Computed values

We ran r2SCAN meta-GGA on Y₅GeS₅ (C2/m) and found that its mean Bader atomic volume of yttrium is 15.1 Å^3, its mean Bader atomic volume of germanium is 32.8 Å^3 and its mean Bader atomic volume of sulfur is 31.0 Å^3.
When CoHf₃N (Cmcm) is calculated with r2SCAN meta-GGA, the mean Bader atomic volume of hafnium is 14.8 Å^3, the mean Bader atomic volume of cobalt is 21.1 Å^3 and the mean Bader atomic volume of nitrogen is 12.0 Å^3.
When Sr2PtN2 (I4/mmm) is calculated with r2SCAN meta-GGA, the mean Bader atomic volume of strontium is 17.7 Å^3, the mean Bader atomic volume of platinum is 26.1 Å^3 and the mean Bader atomic volume of nitrogen is 16.9 Å^3.
When Ga₂Nb₄C (Fd-3m) is calculated with r2SCAN meta-GGA, the mean Bader atomic volume of niobium is 15.0 Å^3, the mean Bader atomic volume of gallium is 16.9 Å^3 and the mean Bader atomic volume of carbon is 12.3 Å^3.
When GaPd₅ (C2/m) is calculated with r2SCAN meta-GGA, the mean Bader atomic volume of palladium is 15.4 Å^3 and the mean Bader atomic volume of gallium is 11.5 Å^3.
When In₂P₂O₇ (P2₁/c) is calculated with r2SCAN meta-GGA, the mean Bader atomic volume of indium is 20.6 Å^3, the mean Bader atomic volume of phosphorus is 2.8 Å^3 and the mean Bader atomic volume of oxygen is 16.1 Å^3.
When Al₂Cu₂La (I4/mmm) is calculated with r2SCAN meta-GGA, the mean Bader atomic volume of lanthanum is 22.0 Å^3, the mean Bader atomic volume of copper is 23.0 Å^3 and the mean Bader atomic volume of aluminum is 12.6 Å^3.
We ran r2SCAN meta-GGA on WLaON₂ (P2₁/c) and found that its mean Bader atomic volume of lanthanum is 17.8 Å^3, its mean Bader atomic volume of tungsten is 9.9 Å^3, its mean Bader atomic volume of oxygen is 11.5 Å^3 and its mean Bader atomic volume of nitrogen is 12.2 Å^3.
When Ga₂Y₄N (I4/mmm) is calculated with r2SCAN meta-GGA, the mean Bader atomic volume of yttrium is 17.4 Å^3, the mean Bader atomic volume of gallium is 39.2 Å^3 and the mean Bader atomic volume of nitrogen is 15.3 Å^3.
When CoCuAg₂F₆ (P2₁/c) is calculated with r2SCAN+U, the mean Bader atomic volume of silver is 17.9 Å^3, the mean Bader atomic volume of copper is 8.5 Å^3, the mean Bader atomic volume of cobalt is 8.8 Å^3 and the mean Bader atomic volume of fluorine is 11.9 Å^3.
When Zn₂Ag₇MgSb₂ (Cmmm) is calculated with r2SCAN meta-GGA, the mean Bader atomic volume of magnesium is 6.2 Å^3, the mean Bader atomic volume of silver is 20.1 Å^3, the mean Bader atomic volume of zinc is 14.8 Å^3 and the mean Bader atomic volume of antimony is 24.9 Å^3.
We ran r2SCAN+rVV10 on C₂H₆AlCl₃Te (Pbcm) and found that its mean Bader atomic volume of aluminum is 5.2 Å^3, its mean Bader atomic volume of carbon is 12.1 Å^3, its mean Bader atomic volume of hydrogen is 6.2 Å^3, its mean Bader atomic volume of tellurium is 35.1 Å^3 and its mean Bader atomic volume of chlorine is 34.4 Å^3.
When CuCoGe (P4/nmm) is calculated with r2SCAN meta-GGA, the mean Bader atomic volume of cobalt is 10.9 Å^3, the mean Bader atomic volume of copper is 12.5 Å^3 and the mean Bader atomic volume of germanium is 15.1 Å^3.
When Ag₂SHCl (P4mm) is calculated with r2SCAN+rVV10, the mean Bader atomic volume of silver is 20.1 Å^3, the mean Bader atomic volume of hydrogen is 5.3 Å^3, the mean Bader atomic volume of sulfur is 19.7 Å^3 and the mean Bader atomic volume of chlorine is 25.5 Å^3.
We ran r2SCAN meta-GGA on RaEuSi4N7 (P63mc) and found that its mean Bader atomic volume of radium is 24.4 Å^3, its mean Bader atomic volume of europium is 14.7 Å^3, its mean Bader atomic volume of silicon is 3.6 Å^3 and its mean Bader atomic volume of nitrogen is 15.6 Å^3.
When SnIn₂Mg₂ (C2/c) is calculated with r2SCAN meta-GGA, the mean Bader atomic volume of magnesium is 7.6 Å^3, the mean Bader atomic volume of indium is 35.0 Å^3 and the mean Bader atomic volume of tin is 41.9 Å^3.
We ran r2SCAN meta-GGA on CsAg2AsO4 (I-42m) and found that its mean Bader atomic volume of cesium is 28.6 Å^3, its mean Bader atomic volume of silver is 20.4 Å^3, its mean Bader atomic volume of arsenic is 8.0 Å^3 and its mean Bader atomic volume of oxygen is 14.3 Å^3.
When CoRuSb6 (C2/m) is calculated with r2SCAN meta-GGA, the mean Bader atomic volume of cobalt is 13.9 Å^3, the mean Bader atomic volume of ruthenium is 19.7 Å^3 and the mean Bader atomic volume of antimony is 26.6 Å^3.
When In₃NiMg₆ (Pnnm) is calculated with r2SCAN meta-GGA, the mean Bader atomic volume of magnesium is 8.5 Å^3, the mean Bader atomic volume of nickel is 43.5 Å^3 and the mean Bader atomic volume of indium is 40.3 Å^3.
When RhNi₄Co₅ (P1) is calculated with r2SCAN meta-GGA, the mean Bader atomic volume of cobalt is 10.5 Å^3, the mean Bader atomic volume of nickel is 10.8 Å^3 and the mean Bader atomic volume of rhodium is 14.5 Å^3.
We ran r2SCAN meta-GGA on NaZn2BO4 (I-42m) and found that its mean Bader atomic volume of sodium is 7.5 Å^3, its mean Bader atomic volume of zinc is 10.3 Å^3, its mean Bader atomic volume of boron is 1.2 Å^3 and its mean Bader atomic volume of oxygen is 12.6 Å^3.
When YbAu3Al7 (R-3c) is calculated with r2SCAN meta-GGA, the mean Bader atomic volume of ytterbium is 16.0 Å^3, the mean Bader atomic volume of gold is 36.1 Å^3 and the mean Bader atomic volume of aluminum is 10.3 Å^3.
When La₂BaGe₂S₈ (Cc) is calculated with r2SCAN+rVV10, the mean Bader atomic volume of barium is 27.2 Å^3, the mean Bader atomic volume of lanthanum is 21.3 Å^3, the mean Bader atomic volume of germanium is 12.2 Å^3 and the mean Bader atomic volume of sulfur is 30.0 Å^3.
When Ga₇Zn₅La (Imm2) is calculated with r2SCAN meta-GGA, the mean Bader atomic volume of lanthanum is 22.3 Å^3, the mean Bader atomic volume of zinc is 15.3 Å^3 and the mean Bader atomic volume of gallium is 18.2 Å^3.